At the r²SCAN level, tetragonal La6AgAl (I4/mmm) shows a plasma frequency of 2.97 eV, a rms Fermi velocity of 3.37 ×10⁵ m/s, a resistivity times mean free path of 20.1 ×10⁻¹⁶ Ω m², a lowest plasma frequency of 2.77 eV, a highest plasma frequency of 3.07 eV and a resistivity times mean free path along best axis of 18.3 ×10⁻¹⁶ Ω m².
According to r²SCAN, orthorhombic Ba6Zn5 (Immm) has a plasma frequency of 2.56 eV, a rms Fermi velocity of 3.31 ×10⁵ m/s, a resistivity times mean free path of 26.9 ×10⁻¹⁶ Ω m², a lowest plasma frequency of 2.30 eV, a highest plasma frequency of 2.87 eV and a resistivity times mean free path along best axis of 21.3 ×10⁻¹⁶ Ω m².